Calculations on the Ge–Se complex (Ge_Si–Se_Si) in Si (charge +1, spin 1/2, about C3v symmetry, nucleus: Si with 4 Si at 2.36 Å, 8.13 Å from the atom with the most spin, mean of 6 alike) with PBEsol on HSE06 geometries (remark: probably depends on the cell's size) yield a net spin on the atom (in its Voronoi cell) of 0.005 electrons.
Calculations on the F–Ti complex (F_O–Ti_Zr) in monoclinic ZrO2 (space group P2_1/c, No. 14) (charge -1, spin 1, on the O site with 3 Zr at a mean 2.09 Å, about C1 symmetry, nucleus: Ti with 6 O at 2.14 to 2.29 Å and 1 F at 2.20 Å, part of the defect and with the most spin) with DD-PBE0 on HSE06 geometries yield a net spin on the atom (in its Voronoi cell) of 1.566 electrons.
With PBEsol on HSE06 geometries, we obtain for the C–Mg complex (C_O–Mg_Hf) in monoclinic HfO2 (space group P2_1/c, No. 14) (charge -1, spin 1/2, on the O site with 3 Hf at a mean 2.08 Å, about C1 symmetry, nucleus: Hf with 6 O at 2.08 to 2.31 Å and 1 C at 2.21 Å, 2.21 Å from the atom with the most spin) (remark: this charge is never the stable one) a net spin on the atom (in its Voronoi cell) of 0.026 electrons.
With PBEsol on HSE06 geometries, we obtain for the F–N complex (F_O–N_O) in corundum (Al2O3) (charge -1, spin 1/2, about C1 symmetry, nucleus: F with 3 Al at 1.75 to 2.10 Å, part of the defect, 2.41 Å from the atom with the most spin) (remark: this charge is never the stable one) a net spin on the atom (in its Voronoi cell) of 0.117 electrons.
With PBEsol on HSE06 geometries, we obtain for Mn on Ga's site in zinc-blende GaAs (space group F-43m) (charge 0, spin 2, about C3v symmetry, nucleus: Ga with 4 As at 2.43 to 2.46 Å, 4.04 Å from the atom with the most spin, mean of 6 alike) a net spin on the atom (in its Voronoi cell) of 0.016 electrons.
Calculations on the vacancy–H complex (V_P–H_i) in GaP (charge -1, spin 1/2, about Cs symmetry, nucleus: Ga with 4 P at 2.36 to 2.37 Å, 3.96 Å from the atom with the most spin, mean of 2 alike) with DD-PBE0 on HSE06 geometries yield a net spin on the atom (in its Voronoi cell) of 0.020 electrons.
Calculations on the Hf–Y complex (Hf_Al–Y_Al) in AlN (charge -1, spin 1, about Cs symmetry, nucleus: Hf with 5 N at 2.08 to 2.85 Å, part of the defect and with the most spin) with DD-PBE0 on HSE06 geometries yield a net spin on the atom (in its Voronoi cell) of 0.650 electrons.
Calculations on Mg on Si's site in 3C-SiC (space group F-43m) (3C polytype, charge +1, spin 3/2, about Td symmetry, nucleus: Si with 4 C at 1.88 to 1.89 Å, 3.58 Å from the atom with the most spin, mean of 6 alike) with DD-PBE0 on HSE06 geometries yield a net spin on the atom (in its Voronoi cell) of 0.000 electrons.
Calculations on the C–vacancy pair (C_Ge–V_Ge) in Ge (at the measured lattice, charge -3, spin 1/2, about Cs symmetry, nucleus: Ge with 4 Ge at 2.44 to 2.48 Å, 3.55 Å from the atom with the most spin) with DD-PBE0 on HSE06 geometries yield a net spin on the atom (in its Voronoi cell) of 0.035 electrons.
Calculations on Nb on Sn's site next to a vacancy of Sn in rutile SnO2 (space group P42/mnm) (charge -2, spin 1/2, about C1 symmetry, nucleus: Sn with 6 O at 1.94 to 2.10 Å, 4.73 Å from the atom with the most spin) with DD-PBE0 on HSE06 geometries yield a net spin on the atom (in its Voronoi cell) of 0.000 electrons.
Calculations on the P–H complex (P_Si–H_i) in zircon-type HfSiO4 (charge -1, spin 1/2, about C1 symmetry, nucleus: O with 1 P at 1.73 Å and 2 Hf at 2.09 to 2.12 Å, 1.73 Å from the atom with the most spin) with r²SCAN on HSE06 geometries (remark: this charge is never the stable one) yield a net spin on the atom (in its Voronoi cell) of 0.088 electrons.
Calculations on the Hf–vacancy complex (Hf_Si–V_N) in beta-Si3N4 (charge -2, spin 1/2, on the N site with 3 Si at a mean 1.74 Å, about Cs symmetry, nucleus: Hf with 3 N at 2.06 to 2.07 Å, part of the defect and with the most spin) with r²SCAN on HSE06 geometries yield a net spin on the atom (in its Voronoi cell) of 0.446 electrons.
With r²SCAN on HSE06 geometries, we obtain for In on P's site in zinc-blende InP (space group F-43m) (charge -1, spin 1/2, about Cs symmetry, nucleus: P with 4 In at 2.56 to 2.57 Å, 4.26 Å from the atom with the most spin, mean of 2 alike) a net spin on the atom (in its Voronoi cell) of 0.063 electrons.
Calculations on the C–vacancy complex (C_N–V_B) in h-BN (space group P6_3/mmc, No. 194) (at the measured lattice, charge -1, spin 1/2, about C1 symmetry, nucleus: C with 2 B at 1.56 to 1.69 Å and 1 N at 1.59 Å, part of the defect and with the most spin) with r²SCAN on HSE06 geometries (remark: a lower, rearranged state exists) yield a net spin on the atom (in its Voronoi cell) of 0.613 electrons.
With DD-PBE0 on HSE06 geometries, we obtain for a Zn interstitial defect (Zn_i) in zinc-blende Si0.5Ge0.5 (an ordered alloy, charge +1, spin 1/2, about Td symmetry, nucleus: Si with 4 Ge at 2.40 Å, 7.22 Å from the atom with the most spin, mean of 4 alike) a net spin on the atom (in its Voronoi cell) of 0.001 electrons.
With r²SCAN on HSE06 geometries, we obtain for Ta on the Hf site (Ta_Hf) in ordered Hf0.5Zr0.5O2 (space group Pc, No. 7) (polar orthorhombic phase, Hf and Zr in alternate (001) planes, charge -1, spin 1, about C1 symmetry, nucleus: Zr with 7 O at 2.05 to 2.33 Å, 3.36 Å from the atom with the most spin) a net spin on the atom (in its Voronoi cell) of 0.050 electrons.
With r²SCAN on HSE06 geometries, we obtain for Re on Ga's site in InGaZnO4 (space group P2/m) (Ga and Zn ordered in rows, charge +2, spin 1, about Cs symmetry, nucleus: Re with 5 O at 1.81 to 2.10 Å, part of the defect and with the most spin) a net spin on the atom (in its Voronoi cell) of 1.387 electrons.
With r²SCAN on HSE06 geometries, we obtain for Mo on the Ga site (Mo_Ga) in beta-Ga2O3 (charge 0, spin 3/2, on the Ga site with 6 O at a mean 2.00 Å, about Cs symmetry, nucleus: Mo with 6 O at 2.06 to 2.13 Å, part of the defect and with the most spin) a net spin on the atom (in its Voronoi cell) of 2.417 electrons.
With HSE06, we obtain for the N–N complex (N_O–N_O) in hexagonal La2O3 (space group P-3m1, No. 164) (charge +3, spin 1/2, on the O site with 4 La at a mean 2.39 Å and the O site with 4 La at a mean 2.39 Å, about Ci symmetry, nucleus: La with 6 O at 2.34 to 2.64 Å and 1 N at 2.99 Å, 2.99 Å from the atom with the most spin, mean of 2 alike) a net spin on the atom (in its Voronoi cell) of 0.000 electrons.
With PBEsol on HSE06 geometries, we obtain for Cr on the Ti site (Cr_Ti) in anatase (TiO2) (charge +1, spin 1/2, about Cs symmetry, nucleus: Ti with 6 O at 1.87 to 2.02 Å, 3.0 Å from the atom with the most spin, mean of 2 alike) a net spin on the atom (in its Voronoi cell) of 0.011 electrons.